DFT results

- As4Te3SeCl4 in P1, No. 1: r2SCAN+D3(BJ) electron effective mass m* 0.60 m₀
- NaO3 in P21, +0.5% uniaxial strain along [001]: r2SCAN calculated bandgap energy 0.00 eV